Relaxed structures from a DFT study of chd adsorbed on Si/Ti-terminated Ti5Si3(0001)

They can include metastable forms and reference structures, such as a clean host or a free molecule. Learned potentials proposed many of the starting structures, and made any amorphous part.

A slab (C6H8Si36Ti54, net moment 2.9 μB), relaxed in rev-vdW-DF2 with the first 48 atoms held:
104
Lattice="12.894 0 0 -6.447 11.1665 0 0 0 25" pbc="T T F"
Si 6.447 0.807 6
Si 2.525 1.458 6
Si 10.369 1.458 6
Ti 0 1.858 6
Ti 4.838 2.793 6
Ti 8.056 2.793 6
Si 0 4.529 6
Si 3.922 5.18 6
Si 8.972 5.18 6
Ti 6.447 5.58 6
Ti -1.609 6.515 6
Ti 1.609 6.515 6
Si 6.447 8.251 6
Si -2.525 8.902 6
Si 2.525 8.902 6
Ti 0 9.303 6
Ti -4.838 10.237 6
Ti 4.838 10.237 6
Ti 4.298 0 7.276
Ti 8.596 0 7.276
Ti -2.149 3.722 7.276
Ti 2.149 3.722 7.276
Ti -4.298 7.444 7.276
Ti 4.298 7.444 7.276
Ti 1.609 0.929 8.552
Ti 11.285 0.929 8.552
Ti 6.447 1.864 8.552
Si 3.922 2.264 8.552
Si 8.972 2.264 8.552
Si 0 2.915 8.552
Ti 4.838 4.651 8.552
Ti 8.056 4.651 8.552
Ti 0 5.586 8.552
Si -2.525 5.987 8.552
Si 2.525 5.987 8.552
Si 6.447 6.637 8.552
Ti -1.609 8.373 8.552
Ti 1.609 8.373 8.552
Ti 6.447 9.308 8.552
Si -3.922 9.709 8.552
Si 3.922 9.709 8.552
Si 0 10.36 8.552
Ti 4.298 0 9.829
Ti 8.596 0 9.829
Ti -2.149 3.722 9.829
Ti 2.149 3.722 9.829
Ti -4.298 7.444 9.829
Ti 4.298 7.444 9.829
Ti 0.001 1.838 11.018
Si 6.451 0.759 11.102
Si 2.551 1.478 11.088
Si 10.344 1.466 11.114
Ti 4.872 2.795 11.092
Ti 8.028 2.795 11.081
Si -0.002 4.482 11.126
Si 3.906 5.174 11.06
Si 8.992 5.184 11.074
Ti 6.446 5.535 11.069
Ti -1.585 6.535 11.096
Ti 1.587 6.511 11.082
Si -2.59 8.934 11.131
Si 2.543 8.912 11.084
Ti -0.021 9.265 11.072
Ti 4.865 10.238 11.107
Ti -4.904 10.273 11.056
Si 6.45 8.198 11.168
Ti 4.286 0.034 12.542
Ti 2.206 3.733 12.537
Ti 10.696 3.731 12.532
Ti 4.262 7.362 12.491
Ti 8.592 7.372 12.531
Ti 2.166 11.151 12.56
Ti 1.511 0.896 13.43
Ti 11.434 0.868 13.446
Ti 1.532 8.338 13.403
Ti 6.449 1.83 13.476
Si 0.002 2.965 13.511
Ti 4.812 4.649 13.46
Ti 8.05 4.628 13.455
Ti -0.011 5.606 13.479
Ti -1.615 8.364 13.48
Si -3.922 9.658 13.529
Si 6.428 6.597 13.65
Si 3.943 2.273 13.717
Si 8.955 2.256 13.679
Si -2.498 5.993 13.722
Si 2.471 6.007 13.732
Ti 6.405 9.318 13.697
Si 3.895 9.62 13.658
Si -0.014 10.329 13.669
C 0.101 0.116 15.249
H 11.085 1.361 15.348
H 0.901 0.886 15.429
C 4.723 9.301 15.642
C 7.038 10.001 15.799
C 11.691 0.598 15.934
H 4.052 8.463 15.873
C 6.122 8.959 15.918
H -4.835 9.924 16.172
H 3.283 10.858 16.189
H 6.405 7.982 16.311
C 4.339 10.605 16.372
H 11.965 1.233 16.794
H 4.456 10.43 17.456

A slab (C6H8Si36Ti54, net moment 0.1 μB), relaxed in rev-vdW-DF2 with the first 48 atoms held:
104
Lattice="12.894 0 0 -6.447 11.1665 0 0 0 25" pbc="T T F"
Si 6.447 0.807 6
Si 2.525 1.458 6
Si 10.369 1.458 6
Ti 0 1.858 6
Ti 4.838 2.793 6
Ti 8.056 2.793 6
Si 0 4.529 6
Si 3.922 5.18 6
Si 8.972 5.18 6
Ti 6.447 5.58 6
Ti -1.609 6.515 6
Ti 1.609 6.515 6
Si 6.447 8.251 6
Si -2.525 8.902 6
Si 2.525 8.902 6
Ti 0 9.303 6
Ti -4.838 10.237 6
Ti 4.838 10.237 6
Ti 4.298 0 7.276
Ti 8.596 0 7.276
Ti -2.149 3.722 7.276
Ti 2.149 3.722 7.276
Ti -4.298 7.444 7.276
Ti 4.298 7.444 7.276
Ti 1.609 0.929 8.552
Ti 11.285 0.929 8.552
Ti 6.447 1.864 8.552
Si 3.922 2.264 8.552
Si 8.972 2.264 8.552
Si 0 2.915 8.552
Ti 4.838 4.651 8.552
Ti 8.056 4.651 8.552
Ti 0 5.586 8.552
Si -2.525 5.987 8.552
Si 2.525 5.987 8.552
Si 6.447 6.637 8.552
Ti -1.609 8.373 8.552
Ti 1.609 8.373 8.552
Ti 6.447 9.308 8.552
Si -3.922 9.709 8.552
Si 3.922 9.709 8.552
Si 0 10.36 8.552
Ti 4.298 0 9.829
Ti 8.596 0 9.829
Ti -2.149 3.722 9.829
Ti 2.149 3.722 9.829
Ti -4.298 7.444 9.829
Ti 4.298 7.444 9.829
Ti 4.868 2.815 11.034
Ti 8.024 2.82 11.022
Ti 6.445 5.537 11.033
Si 6.45 0.767 11.148
Si 2.569 1.484 11.128
Si 10.322 1.486 11.123
Ti 0 1.831 11.088
Si 0.002 4.506 11.071
Si 3.892 5.197 11.119
Ti -1.576 6.532 11.079
Ti 1.583 6.531 11.083
Si 6.447 8.198 11.123
Si -2.543 8.912 11.075
Si 2.547 8.912 11.078
Ti 0.002 9.263 11.083
Ti 4.862 10.25 11.086
Ti -4.863 10.252 11.088
Si 9.003 5.197 11.153
Ti -2.096 3.752 12.528
Ti 2.102 3.762 12.533
Ti -4.247 7.468 12.534
Ti 4.253 7.455 12.533
Ti -2.145 11.101 12.533
Ti 2.148 11.109 12.532
Ti 1.598 0.919 13.485
Ti 11.309 0.915 13.463
Si 3.873 2.246 13.492
Si 9.007 2.248 13.483
Ti 4.959 4.579 13.49
Ti 0.013 5.576 13.464
Si 6.448 6.67 13.505
Ti -1.626 8.384 13.476
Ti 1.636 8.376 13.474
Ti 6.451 9.319 13.478
Ti 8.02 4.606 13.61
Ti 6.454 1.956 13.655
Si 0.003 2.872 13.724
Si -2.49 6.002 13.676
Si 2.52 5.992 13.696
Si -3.96 9.729 13.722
Si 3.963 9.724 13.713
Si 0.005 10.32 13.683
C 6.378 3.713 15.331
H 5.38 4.215 15.521
C 6.449 2.281 15.739
H 5.45 1.827 15.875
C 7.475 4.542 15.875
H 7.354 5.632 15.863
H 9.431 2.025 16.032
C 8.642 4.016 16.35
H 9.45 4.701 16.622
C 8.778 2.573 16.736
H 7.519 0.81 16.898
C 7.405 1.905 16.855
H 9.306 2.531 17.705
H 6.963 2.215 17.824

A slab (C6H8Si36Ti54), relaxed in rev-vdW-DF2 with the first 48 atoms held:
104
Lattice="12.894 0 0 -6.447 11.1665 0 0 0 25" pbc="T T F"
Si 6.447 0.807 6
Si 2.525 1.458 6
Si 10.369 1.458 6
Ti 0 1.858 6
Ti 4.838 2.793 6
Ti 8.056 2.793 6
Si 0 4.529 6
Si 3.922 5.18 6
Si 8.972 5.18 6
Ti 6.447 5.58 6
Ti -1.609 6.515 6
Ti 1.609 6.515 6
Si 6.447 8.251 6
Si -2.525 8.902 6
Si 2.525 8.902 6
Ti 0 9.303 6
Ti -4.838 10.237 6
Ti 4.838 10.237 6
Ti 4.298 0 7.276
Ti 8.596 0 7.276
Ti -2.149 3.722 7.276
Ti 2.149 3.722 7.276
Ti -4.298 7.444 7.276
Ti 4.298 7.444 7.276
Ti 1.609 0.929 8.552
Ti 11.285 0.929 8.552
Ti 6.447 1.864 8.552
Si 3.922 2.264 8.552
Si 8.972 2.264 8.552
Si 0 2.915 8.552
Ti 4.838 4.651 8.552
Ti 8.056 4.651 8.552
Ti 0 5.586 8.552
Si -2.525 5.987 8.552
Si 2.525 5.987 8.552
Si 6.447 6.637 8.552
Ti -1.609 8.373 8.552
Ti 1.609 8.373 8.552
Ti 6.447 9.308 8.552
Si -3.922 9.709 8.552
Si 3.922 9.709 8.552
Si 0 10.36 8.552
Ti 4.298 0 9.829
Ti 8.596 0 9.829
Ti -2.149 3.722 9.829
Ti 2.149 3.722 9.829
Ti -4.298 7.444 9.829
Ti 4.298 7.444 9.829
Ti 4.879 2.813 11.034
Ti 8.027 2.814 11.023
Si 6.448 0.776 11.146
Si 2.571 1.483 11.124
Si 10.322 1.484 11.128
Ti -0.003 1.835 11.094
Si -0.011 4.512 11.062
Si 9 5.197 11.091
Ti 6.446 5.537 11.055
Ti -1.589 6.536 11.084
Ti 1.566 6.537 11.067
Si 6.444 8.192 11.131
Si -2.558 8.914 11.079
Si 2.54 8.914 11.075
Ti -0.011 9.271 11.085
Ti -4.868 10.25 11.082
Ti 4.862 10.252 11.096
Si 3.882 5.203 11.18
Ti 2.049 3.74 12.521
Ti -2.114 3.759 12.534
Ti -4.27 7.438 12.542
Ti 4.245 7.478 12.538
Ti -2.147 11.109 12.529
Ti 2.134 11.108 12.535
Ti 7.977 4.587 13.431
Ti 1.564 0.9 13.454
Ti 11.284 0.919 13.485
Si 3.875 2.241 13.465
Si 8.998 2.241 13.487
Ti -0.021 5.569 13.46
Si 6.427 6.679 13.539
Ti -1.632 8.374 13.466
Ti 1.613 8.396 13.472
Ti 6.439 9.314 13.484
Ti 6.395 1.965 13.598
Si 2.463 6.014 13.631
Si -0.023 2.862 13.747
Ti 4.847 4.636 13.734
Si -2.517 5.993 13.703
Si -3.963 9.719 13.702
Si 3.95 9.732 13.728
Si -0.013 10.334 13.69
H 3.59 4.059 15.166
C 6.677 3.821 15.302
H 7.692 4.276 15.468
C 5.607 4.753 15.731
C 6.648 2.454 15.849
H 7.575 1.868 15.857
C 4.289 4.151 16.092
C 5.482 1.893 16.289
H 5.915 5.661 16.25
H 3.349 2.207 16.427
H 5.474 0.842 16.591
C 4.293 2.724 16.672
H 3.708 4.841 16.721
H 4.315 2.791 17.779

A slab (C6H8Si36Ti54, net moment 0.8 μB), relaxed in rev-vdW-DF2 with the first 48 atoms held:
104
Lattice="12.894 0 0 -6.447 11.1665 0 0 0 25" pbc="T T F"
Si 6.447 0.807 6
Si 2.525 1.458 6
Si 10.369 1.458 6
Ti 0 1.858 6
Ti 4.838 2.793 6
Ti 8.056 2.793 6
Si 0 4.529 6
Si 3.922 5.18 6
Si 8.972 5.18 6
Ti 6.447 5.58 6
Ti -1.609 6.515 6
Ti 1.609 6.515 6
Si 6.447 8.251 6
Si -2.525 8.902 6
Si 2.525 8.902 6
Ti 0 9.303 6
Ti -4.838 10.237 6
Ti 4.838 10.237 6
Ti 4.298 0 7.276
Ti 8.596 0 7.276
Ti -2.149 3.722 7.276
Ti 2.149 3.722 7.276
Ti -4.298 7.444 7.276
Ti 4.298 7.444 7.276
Ti 1.609 0.929 8.552
Ti 11.285 0.929 8.552
Ti 6.447 1.864 8.552
Si 3.922 2.264 8.552
Si 8.972 2.264 8.552
Si 0 2.915 8.552
Ti 4.838 4.651 8.552
Ti 8.056 4.651 8.552
Ti 0 5.586 8.552
Si -2.525 5.987 8.552
Si 2.525 5.987 8.552
Si 6.447 6.637 8.552
Ti -1.609 8.373 8.552
Ti 1.609 8.373 8.552
Ti 6.447 9.308 8.552
Si -3.922 9.709 8.552
Si 3.922 9.709 8.552
Si 0 10.36 8.552
Ti 4.298 0 9.829
Ti 8.596 0 9.829
Ti -2.149 3.722 9.829
Ti 2.149 3.722 9.829
Ti -4.298 7.444 9.829
Ti 4.298 7.444 9.829
Ti 6.445 5.561 11.018
Si 2.589 1.489 11.13
Si 10.349 1.468 11.084
Ti 0.02 1.82 11.073
Ti 4.903 2.829 11.056
Ti 8.029 2.793 11.106
Si -0.004 4.481 11.102
Si 3.894 5.201 11.089
Si 8.995 5.187 11.114
Ti -1.582 6.517 11.083
Ti 1.573 6.517 11.089
Si 6.449 8.204 11.126
Si -2.546 8.906 11.074
Si 2.54 8.896 11.059
Ti 0.001 9.257 11.069
Ti 4.86 10.234 11.084
Ti -4.862 10.257 11.095
Si 6.444 0.753 11.168
Ti 2.16 3.753 12.542
Ti -4.248 7.451 12.532
Ti 4.242 7.459 12.537
Ti -2.146 11.094 12.53
Ti 2.185 11.083 12.491
Ti 10.726 3.707 12.562
Ti 11.356 0.896 13.405
Ti 4.935 4.619 13.427
Ti 7.906 4.589 13.447
Ti 1.614 0.918 13.479
Si 3.92 2.213 13.529
Ti -0.002 5.551 13.475
Si 6.446 6.688 13.511
Ti -1.605 8.352 13.455
Ti 1.633 8.37 13.459
Ti 6.457 9.329 13.479
Si 0.018 10.319 13.648
Ti 6.487 1.875 13.696
Si 8.995 2.173 13.661
Si 0.013 2.884 13.67
Si -2.506 5.978 13.681
Si 2.505 5.995 13.711
Si -3.951 9.715 13.722
Si 3.976 9.73 13.736
C 6.34 3.839 15.247
H 5.544 4.614 15.425
H 8.259 5.069 15.353
C 8.149 1.845 15.646
C 5.838 2.56 15.793
H 8.814 1.002 15.874
C 6.748 1.512 15.916
C 7.644 4.312 15.937
H 4.816 2.491 16.164
H 9.597 3.392 16.201
H 6.455 0.535 16.304
C 8.539 3.146 16.379
H 7.372 4.948 16.797
H 8.415 2.972 17.463

A slab (C6H8Si36Ti54, net moment 2.9 μB), relaxed in rev-vdW-DF2 with the first 48 atoms held:
104
Lattice="12.894 0 0 -6.447 11.1665 0 0 0 25" pbc="T T F"
Si 6.447 0.807 6
Si 2.525 1.458 6
Si 10.369 1.458 6
Ti 0 1.858 6
Ti 4.838 2.793 6
Ti 8.056 2.793 6
Si 0 4.529 6
Si 3.922 5.18 6
Si 8.972 5.18 6
Ti 6.447 5.58 6
Ti -1.609 6.515 6
Ti 1.609 6.515 6
Si 6.447 8.251 6
Si -2.525 8.902 6
Si 2.525 8.902 6
Ti 0 9.303 6
Ti -4.838 10.237 6
Ti 4.838 10.237 6
Ti 4.298 0 7.276
Ti 8.596 0 7.276
Ti -2.149 3.722 7.276
Ti 2.149 3.722 7.276
Ti -4.298 7.444 7.276
Ti 4.298 7.444 7.276
Ti 1.609 0.929 8.552
Ti 11.285 0.929 8.552
Ti 6.447 1.864 8.552
Si 3.922 2.264 8.552
Si 8.972 2.264 8.552
Si 0 2.915 8.552
Ti 4.838 4.651 8.552
Ti 8.056 4.651 8.552
Ti 0 5.586 8.552
Si -2.525 5.987 8.552
Si 2.525 5.987 8.552
Si 6.447 6.637 8.552
Ti -1.609 8.373 8.552
Ti 1.609 8.373 8.552
Ti 6.447 9.308 8.552
Si -3.922 9.709 8.552
Si 3.922 9.709 8.552
Si 0 10.36 8.552
Ti 4.298 0 9.829
Ti 8.596 0 9.829
Ti -2.149 3.722 9.829
Ti 2.149 3.722 9.829
Ti -4.298 7.444 9.829
Ti 4.298 7.444 9.829
Ti -0.002 1.839 11.019
Si 6.443 0.759 11.103
Si 2.548 1.464 11.114
Si 10.341 1.478 11.09
Ti 4.865 2.795 11.083
Ti 8.02 2.795 11.09
Si 0.002 4.482 11.125
Si 3.901 5.184 11.074
Si 8.988 5.174 11.059
Ti 6.448 5.535 11.069
Ti -1.587 6.512 11.084
Ti 1.585 6.535 11.095
Si -2.545 8.912 11.084
Si 2.589 8.933 11.13
Ti 0.021 9.265 11.073
Ti -4.865 10.238 11.106
Ti 4.903 10.273 11.057
Si 6.444 8.198 11.168
Ti 8.607 0.031 12.542
Ti 2.198 3.728 12.532
Ti 10.69 3.736 12.538
Ti 4.302 7.373 12.53
Ti 8.633 7.361 12.492
Ti -2.167 11.152 12.561
Ti 1.459 0.865 13.446
Ti 11.382 0.896 13.429
Ti -1.535 8.34 13.404
Ti 6.446 1.831 13.475
Si -0.001 2.964 13.513
Ti 4.843 4.628 13.455
Ti 8.08 4.647 13.46
Ti 0.011 5.605 13.479
Ti 1.614 8.362 13.479
Si 3.922 9.658 13.53
Si 6.466 6.596 13.649
Si 3.94 2.256 13.681
Si 8.954 2.272 13.711
Si -2.471 6.008 13.736
Si 2.497 5.992 13.721
Ti 6.489 9.318 13.696
Si -3.897 9.618 13.66
Si 0.013 10.329 13.669
C 12.789 0.112 15.25
H 11.99 0.882 15.43
H 1.81 1.35 15.351
C -4.729 9.295 15.646
C 5.85 9.996 15.797
C 1.199 0.592 15.937
H -4.058 8.456 15.874
C 6.766 8.953 15.917
H 4.829 9.919 16.17
H -3.289 10.849 16.2
H 6.481 7.976 16.308
C -4.346 10.597 16.379
H 0.925 1.228 16.796
H -4.469 10.422 17.462
